PET-MAD-S 1.6 (machine-learned potential) predicts that LiAlPI (space group P6_3mc) (-2% biaxial strain in the (0001) plane) has an energy relative to the unstrained cell of 3.838 meV/atom and a mean in-plane stress, positive in tension of -1.224 GPa.
MACE-MPA-0 (machine-learned potential) gives Ta3Se2 (space group Aem2) a lowest optical phonon at the zone centre (negative if imaginary) of 35.82 cm⁻¹.
DFT (PBEsol) gives NaSn3 (space group Pm-3m) (+2.4% uniaxial strain along [001], other dimensions held) (remark: without LO-TO splitting) a highest zone-center phonon of 168 cm⁻¹.
r2SCAN meta-GGA gives MoB2 (molybdenum diboride) (space group P6_3/mmc) (+2.25% uniaxial strain along [1-100]) a mean transverse strain of -0.391 %.